First-principles data

Formula & Case & Theory & Remark & Result \\
\hline
Co impurity at a coherent Ir(111)–Ru(0001) interface & one solute atom per 0.77 nm², matched at 1:1 surface cells, rotated by 0°, Ru strained by 0.5% and 0.5% & r²SCAN & not checked against measurements; an idealized interface, with no sites tried inside the Ru; the conductor would break within itself first & E$_{seg}$^FS (solute on the Ru fracture surface vs. substitutional in bulk Ir, negative if bound) 0.78 eV \\
Ti at the coincidence interface of Ir(111) with TiN(001) & one solute atom per 1.02 nm², matched at 16:11 surface cells, rotated by 4.3°, TiN strained by 3.6% and 0.3% & r²SCAN & not checked against measurements; an idealized interface, with no sites tried inside the TiN & surface segregation energy, substitutional solute in bulk Ir to the TiN fracture surface, negative if bound 4.80 eV \\